[rev-vdW-DF2] Ru(PF3)5 on Ru(0001) with 2.5 preadsorbed I atoms per nm², simulation cell of 1.59 nm² in the surface plane (remark: the layer has a lower arrangement that the search missed; the search may have missed a lower arrangement of the layer): net Bader charge of the adsorbate = -0.14 e, ΔΦ (after minus before adsorption) = 0.12 eV, highest-frequency harmonic mode of the adsorbate = 906 1/cm
[rev-vdW-DF2] O atom adsorbed on Mo(110) at a CO precoverage of 10.7 nm⁻², simulation cell of 1.12 nm² in the surface plane: net Bader charge of the adsorbate = -1.02 e, ΔΦ (after minus before adsorption) = -0.01 eV, highest-frequency harmonic mode of the adsorbate = 505 1/cm